BaAg2TiF8 in P2/m, neutral F vacancy (1-fold site), 36-atom cell, from the pure elements; r2SCAN; E_f: 4.54 eV
Fe3Co2Ni5 in P3m1; SevenNet-l3i5 (machine-learned potential); ΔHf: -0.03 eV atom⁻¹
Pt3Ni5 in C2/m, #12, Au substitutional on Ni (next to 9 Ni and 3 Pt), site fraction 1/15; HSE06 (remark: doubtful: the cells may be in different spin or electronic states, so their differences needn't come from the stated change); substitution energy E_sub: -0.08 eV
SrEuAu2Zn4Ge2 in Amm2; MACE-MPA-0 (machine-learned potential); transverse sound velocity vt of the polycrystalline aggregate: 1.721 km/s; Debye temperature derived from elastic moduli: 208.6 K
Sr5Au2Ga in Fmmm, neutral Ga vacancy, 32-atom cell; PBEsol (remark: doubtful: it relaxed to a cell whose proportions differ from the given one's by over 8%); N(E) within ~0.4 eV of EF: 0.808 states/eV per atom
hexagonal tungsten(VI) oxide in P6/mmm, #191, Cu substitutional on W, site fraction 1/6; HSE06; calculated E_LUMO − E_HOMO: 0.000 eV
ZrV2Ga4 in I4/mmm, #139, Sc substitutional on Zr, site fraction 1/4; PBEsol; substitution energy E_sub: -0.05 eV
ordered Ta1.6Nb0.4C in P-1, #2, Mn substitutional on Ta (site 1 of 4), site fraction 1/16; PET-OMat-S (machine-learned potential); substitution energy E_sub: 1.37 eV
Ti2Pt2Se5Te3 in P3m1, #156, neutral Te self-interstitial, relative to the pure elements, supercell of 36 atoms; r²SCAN+D3(BJ) (remark: doubtful: it includes the strain energy of another functional's geometry); E_f: 1.22 eV
Ag2Rh2Pt5 in Imm2, #44; PBEsol; N(E) within ~0.4 eV of EF: 1.456 states/eV per atom; modulus of rigidity (Hill average): 78.24 GPa; Young's modulus (Voigt–Reuss–Hill average): 211.6 GPa; ω_max(Γ) of the simulation cell: 202.8 cm-1; energy of mixing ΔE_mix (reference states: Rh4Pt5 and Ag4Pt5, both in space group I4/mmm): 80.66 meV per atom; Voigt-Reuss-Hill Poisson ratio ν_VRH: 0.352
La5GaTe8 in I-4, Sr substituting for La (site 2 of 2), 1 in 10; r²SCAN+SOC (remark: doubtful: it includes the strain energy of another functional's geometry); substitution energy E_sub: 1.01 eV
Zn2Cd2STe3 in Cmm2, #35; HSE06; atomic volume: 29.5 A^3/atom
LaPdMnGe2 in I-4m2, #119; r2SCAN (remark: doubtful: it includes the strain energy of another functional's geometry); ΔHf: -0.80 eV atom⁻¹
SrPd2As4 in I4/mmm, #139; HSE06; calculated bandgap: 0.00 eV
Sc6InAl5 in C2/m, #12, Si substitutional on Al (site 3 of 3), site fraction 1/10; EV93; N(E) within ~0.4 eV of EF: 0.634 states/eV per atom
La2Pd3Ge5 in C2/c, #15, neutral Ge monovacancy (site 1 of 3), 40-atom supercell; HSEsol; N(E) within ~0.4 eV of EF: 0.278 states/eV per atom
Ta2Nb4VN7 in P-6m2, #187; r2SCAN; a-axis lattice constant: 2.924 Å; c: 19.91 Å
ZnTiO3 (zinc metatitanate) in P-1, #2, (001) face, film thickness 10.0 Å; r2SCAN; specific surface energy: 0.64 J/m2
Ba2ZnNAs in P21/m, (010) surface, 6.2 Å film; PBEsol; calculated bandgap: 0.25 eV
Ta2AlC MAX phase in P63/mmc, Mo substituting for Ta, 1 in 16; r2SCAN; N(E) within ~0.4 eV of EF: 0.316 states/eV per atom
Ra2LaOsO6(110) slab in Fm-3m, #225, film thickness 9.1 Å; PBEsol (remark: not the ground state; doubtful); N(E) within ~0.2 eV of EF: 0.241 states/eV per atom; spin polarisation in the vicinity of the Fermi level: 77.17 %; maximum local spin moment: 1.024 μB
CsLiCdO2 in C2/m, #12; SevenNet-l3i5 (machine-learned potential); atomic volume: 18.4 A^3/atom
Ge15C in P1, #1, neutral Ge monovacancy (site 3 of 15), 32-site supercell, μ_Ge at the Ge-rich limit; PBEsol; E_f: 1.87 eV
KIn2ClBr2(110) slab in I4/mmm, #139, film thickness 6.4 Å; HSE06; calculated bandgap: 3.36 eV